diamond cubic elemental silicon, nearest-neighbor Zn_Si–V_Si pair, net spin 1 μB at charge -1 and 2 μB at charge -2, in a metastable form at charge -2; HSE06 + one-dimensional multiphonon theory (remark: it has rearranged away from the named sites; the spin is unsure; other routes probably dominate; such values missed their lab check badly, and real capture can be far faster); σ_n (direct multiphonon, 300 K, q = -1): 3.9e-18 cm²; σ_n (direct multiphonon, 150 K, q = -1): 4.5e-19 cm²; σ_n (direct multiphonon, 450 K, q = -1): 1.2e-17 cm²; direct multiphonon electron capture coefficient at 300 K for the defect in charge state -1: 8.1e-11 cm³/s; local Arrhenius activation energy of the electron-capture cross-section σ_n at about 300 K, trap charge -1 before capture: 0.08 eV